{"formula": "Sr2FeNbO6", "sg": "P4/mmm", "xc": "PBE+rVV10L", "DOS near EF (about ±0.2 eV) [states/eV per atom]": 0.276, "largest local magnetic moment (spin contribution) [μ_B]": 3.243}
{"formula": "CaCo2ZrO6", "sg": "P4/mmm", "xc": "PBE", "remark": "doubtful", "DOS near EF (about ±0.2 eV) [states/eV per atom]": 0.414}